First-principles data

compound	space group	case	theory	remark	γ_surf [J/m2]	experimental value
rubidium palladium telluride (Rb2PdTe2)	Immm, orthorhombic	(100)-oriented surface, 8.0 Å film	LDA	-	0.66	-
scandium indium oxide (ScInO3)	R3c, rhombohedral	(11-20)-oriented surface, 10.7 Å film	SCAN	doubtful: it includes the strain energy of another functional's geometry	1.54	-
ordered Mg0.5Zn0.5O	R-3m, rhombohedral	(11-20)-oriented surface, 6.0 Å film	GGA-PBE	doubtful: it includes the strain energy of another functional's geometry	1.67	-
fcc Ag	-	(110)-oriented surface, 4.4 Å film	SCC-DFTB (tight binding)	-	1.27	Ag (Fm-3m): mean surface energy = 1.13 J/m² (solid-vapor interface)